Computed values

| Crystal | Space group | System | Functional | Remark | Result |
|---|---|---|---|---|---|
| F migration at Rh(110) (toward the bulk) | - | fluorine at 1.6 atoms per nm², moving from its lowest energy minimum at depths up to 2.15 Å to its lowest at depths of 2.15 to 4.3 Å | r2SCAN+rVV10 on rescaled rev-vdW-DF2 geometries | not checked against measurements; a host atom moved far off its site | overall activation barrier E_a (not ZPE-corrected) 1.32 eV |
| cubic Y2O3 | Ia-3 | Al on Y's site next to Ge on Y's site, charge -1, on the Y site with 6 O at 2.25 to 2.33 Å and the Y site with 6 O at 2.28 Å | r2SCAN meta-GGA | - | net atomic charge from Bader analysis for one Y atom 3.2 Å from the center of the defect 2.21 e; net atomic charge from Bader analysis for one O atom 3.2 Å from the center of the defect -1.43 e; net atomic charge from Bader analysis for one O atom 3.5 Å from the center of the defect -1.43 e; net atomic charge from Bader analysis for one O atom 3.7 Å from the center of the defect -1.56 e; net atomic charge from Bader analysis for one O atom 3.8 Å from the center of the defect -1.43 e; net atomic charge from Bader analysis for one O atom 4.4 Å from the center of the defect -1.42 e |
| 4H-SiC | - | O–Al complex (O_C–Al_Si), 4H polytype, charge -1, on the Si site with 4 C at 1.88 to 1.89 Å and the C site with 4 Si at 1.88 to 1.90 Å, atom: O with 2 Si at 1.71 to 1.75 Å and 1 Al at 1.91 Å, part of the defect | r2SCAN ΔSCF | such values missed their lab check | O 1s BE shift referenced to the oxygen-on-carbon defect with charge +2 -2.70 eV; initial-state component of the O 1s XPS chemical shift, referenced to oxygen substituting for carbon in the +2 charge state -3.29 eV; O 1s XPS shift due to final-state effects (referenced to oxygen substituting for carbon in the +2 charge state) 0.59 eV |
| gas-phase addition step Mo((CH3)3CN)2(N(CH3)2)2 + N2H4 → Mo((CH3)3CNH)((CH3)3CN)(N(CH3)2)2(NH2NH) | - | - | transition-state theory with Eckart tunneling on ωB97M-V//ωB97X-D3(BJ) | not checked against measurements; may be far slower at low pressure | log10 k at 100 °C (high-pressure limit, k in cm³ molecule⁻¹ s⁻¹) -29.7; log10 k at 200 °C (high-pressure limit, k in cm³ molecule⁻¹ s⁻¹) -26.9; log10 k at 300 °C (high-pressure limit, k in cm³ molecule⁻¹ s⁻¹) -25.0; log10 k at 400 °C (high-pressure limit, k in cm³ molecule⁻¹ s⁻¹) -23.5 |
| GaN | - | Mn substitutional on Ga (Mn_Ga), RTA at 300 K, q = +2, S = 2/2, n_def = 1×10²⁰ cm⁻³, without phonon–carrier scattering | PBEsol (partly with r2SCAN force constants) + T-matrix and Boltzmann transport | the same calculation in r2SCAN missed its lab check on dopants that give free carriers; the defect's scattering is probably a little low; leaves out scattering by the defect's spin or reorientation; the change in the bonds probably reaches beyond the atoms calculated; from a small supercell, whose images affect the defect strongly | frequency up to which the spectral thermal conductivity integrates to 50% of κ_lat 2.2 THz; phonon mean free path at 50% cumulative thermal conductivity 830 nm |
| single Zr adatom at a close-packed step of Mo(110) | - | - | transition-state theory on PBEsol with r2SCAN+rVV10's prefactor | the same calculation in r2SCAN+rVV10 missed its lab check on barriers | hop frequency per pathway along the bottom of the step at 25 °C 26000 s⁻¹; hop frequency per pathway along the bottom of the step at 100 °C 1e+06 s⁻¹; hop frequency per pathway along the bottom of the step at 250 °C 6.9e+07 s⁻¹; hop frequency per pathway along the bottom of the step at 400 °C 7.1e+08 s⁻¹ |
| bare Ru(0001) | - | band of the skeletal bend at CH bonded to two C, Pt and Ru (mixed with the bend of CH bonded to two C, Pt and Ru; the higher in wavenumber of 2 such; one mode per cell) at the reacting site after the step Pt(MeCp)Me3 → C9H15Pt* + H* (Pt(MeCp)Me3 dissociates at a C-H bond of the ring's methyl), 1.0 nm² cell | r2SCAN+rVV10 | the product may have lower forms | participation of the named motion in the band 21 % |
| RuTi | Pm-3m | Zn diffusion via vacancies, substitutional on the Ru site, paired with V_Ru | optB86b-vdW on r2SCAN geometries | the same calculation in r2SCAN missed its lab check; an upper bound | E_a for diffusion at constant c_v 3.93 eV |
| BN | F-43m | S–O complex (S_N–O_N), charge +1, spin 1/2, about Cs symmetry, nucleus: S with 4 B at 1.70 to 1.79 Å, part of the defect, 1.7 Å from the atom with the most spin | PBEsol on HSE06 geometries | this charge is never the stable one; the isotropic part lacks core polarization | isotropic ³³S hyperfine constant -4.59 MHz; ³³S axial hyperfine coupling constant b (where A∥ = a + 2b) -0.51 MHz |
| amorphous In-Ga oxide (In:Ga = 1:2) | - | O atom (bonded to 1 In and 2 Ga at 1.86 to 2.25 Å), defect-free, quenched sample 6 | LAK on r2SCAN geometries | such values missed their lab check; a learned potential made the glass | ¹⁷O QCC (C_Q) 5.72 MHz |
| amorphous Al2O3 on amorphous InGaZn4O7 | - | Zn atom (bonded to 4 O at 1.88 to 2.13 Å; 3.4 Å from the defect's centre; 4.0 Å into the amorphous InGaZn4O7 from the interface) at N on O's site with added H (charge +5; spin moment 1 μB; 6.7 Å into the amorphous InGaZn4O7 from the interface) in a stack | HSE06 ΔSCF | atoms' shifts narrowly missed their lab check; one small model of the interface; the mean of any spin-split line; includes a wider rearrangement of the stack; an unsure alignment; atoms move off their sites | Zn 2p core-level shift relative to the same atom in the defect-free structure 1.55 eV |
| amorphous In-Ga-Zn-O (In:Ga:Zn = 1:3:2) | - | In atom (with a share of the trapped electrons; neighbours O at 2.11, 2.22, 2.35, 2.45 and 2.49 Å; nearest metal In at 2.74 Å; 5.95 Å from the defect) at interstitial H (charge -1; as a hydroxyl; nearest metals Ga at 2.3 Å, Zn at 2.5 Å, Zn at 3.0 Å, In at 3.2 Å and Zn at 3.4 Å) | HSE06 ΔSCF on r2SCAN geometries | not checked against measurements; a learned potential made the glass; metals trap two of the electrons, and in HSE06 such forms are almost never as stable as charge +1; without the cell's charged background, about 0.2 eV higher per unit of positive charge | core-electron binding energy shift ΔCEBE of In 3d from the In mean in the defect-free film -0.86 eV |
| Mo substituting for W in an isolated 2H-WSe2 monolayer biaxially stretched by 4% | - | - | HSE06 hybrid DFT | a lower bound, as the guest's own compounds aren't counted; not checked against measurements | E_f (q = 0, W-rich, μ_Mo = μ(bcc Mo)) -0.39 eV; E_f (q = 0, Se-rich, μ_Mo = μ(bcc Mo)) -2.19 eV |
| zinc-blende GaAs | F-43m | Au on Ga's site, charge 0, spin 1, about C3v symmetry, nucleus: As with 3 Ga at 2.43 to 2.46 Å and 1 Au at 2.53 Å, 2.53 Å from the atom with the most spin, mean of 3 alike | HSE06 hybrid DFT | the ground state is unsure; sensitive to the k-mesh | Voronoi atomic spin population ρ 0.272 electrons; integrated s spin density inside the atomic PAW sphere 0.008 electrons; l = 1 component of the spin population in the atom's PAW sphere 0.146 electrons; d-projected spin magnetization within the atom's PAW sphere 0.001 electrons |
| gaseous SnCl2(NCMe) | - | name: (acetonitrile)dichlorotin | binary-encounter-Bethe (BEB) theory on G0W0 levels//ωB97X-D3(BJ) | this method missed its lab check | peak total electron-impact ionisation cross-section 17.8 Å² |
| gaseous ZrH(vinyl)3 | - | name: hydridotrivinylzirconium | ωB97X-D3(BJ) | - | Zr–H interatomic distance (central atom to ligand) 1.890 Å; Zr–C interatomic distance (central atom to ligand) 2.174 Å; C–Zr–C angle 102 degrees; carbon–zirconium–hydrogen angle 116 degrees |
| Ga/Lu co-doped rocksalt AlN with 4.17% Ga and 4.17% Lu on the cation sites | - | fully relaxed, single Al44Ga2Lu2N48 SQS | r2SCAN meta-GGA | not checked against measurements | lattice constant a 4.087 Å |
| pristine Co(0001) | - | surface Co atom (bonded to 9 Co, and to N of the adsorbate; 0.2 Å above the adsorbate-free surface's top heavy atom) beside intact adsorbed NF3, surface coverage 1.19 nm⁻² | RPBE ΔSCF on r2SCAN+rVV10 geometries | its lab check passed, but had no case like this; its calibration, in a metal, may not carry over; at best metastable, as a reacted form is lower; about the mean of a spin-split line | E_B(Co 2p3/2) (E_F = 0, calibrated to one experimental line) 778.19 eV |
| monoclinic HfO2 | P21/c | Mg on Hf's site next to S on O's site, in its lowest form at each charge | HSE06 hybrid DFT | its two charges lie on unlike sites or axes; a charge isn't stable at this strain; not checked against measurements | CTL (0/-2) referenced to the valence band edge at -1% strain, uniaxial loading along [100] 2.597 eV |
| gaseous SiH3(CH2Ph) | - | name: (benzyl)silane | G0W0@ωB97X-D3(BJ)//ωB97X-D3(BJ) | not checked against measurements | ionisation energy of occupied level 15, counted from the highest, degenerate levels grouped 22.0 eV; ionisation energy of occupied level 16, counted from the highest, degenerate levels grouped 23.5 eV; ionisation energy of occupied level 17, counted from the highest, degenerate levels grouped 24.2 eV; ionisation energy of occupied level 18, counted from the highest, degenerate levels grouped 26.5 eV |
| YAl3N4 | Cm | vanadium substitutional on Y, ordered phase of the alloy | r2SCAN meta-GGA | - | QTAIM charge of the V atom with the defect in the +2 charge state 1.99 e; QTAIM charge of the V atom with the defect in the +1 charge state 1.84 e; QTAIM charge of the V atom with the defect in the 0 charge state 1.64 e |
| alpha-quartz SiO2 | P3221 | Hf on Si's site next to S on O's site, charge +1, spin 1/2, about C1 symmetry, nucleus: Hf with 5 O at 1.89 to 2.54 Å and 1 S at 2.74 Å, part of the defect, 2.74 Å from the atom with the most spin | HSE06 hybrid DFT | the isotropic part lacks core polarization | ¹⁷⁷Hf isotropic hyperfine parameter a_iso -16.2 MHz; axial part (A∥ − A_iso)/2 of the ¹⁷⁷Hf hyperfine tensor -0.40 MHz |
| Al | Fm-3m | random substitution of aluminum by tantalum, 12.0 defects per 100 lattice sites | DFT (PBEsol) | - | typical Ta–Ta nearest-neighbor distance 2.84 Å; typical nearest-neighbor distance from Ta to Al 2.77 Å; typical Al–Al nearest-neighbor distance 2.78 Å |
| In2O3 (amorphous) | - | one He atom, static, min.-energy site, 1 cell, d(center–nearest atom) = 2.18 Å in pristine glass, min. contact d(He···O) = 2.28 Å | r2SCAN+rVV10 | a learned potential made the glass | highest harmonic normal-mode frequency of the gas species with the glass network fixed 490 cm-1; ω_harm of the guest (2nd highest mode, fixed host) 400 cm-1; 3rd largest harmonic wavenumber of the guest species with the host immobilized 220 cm-1 |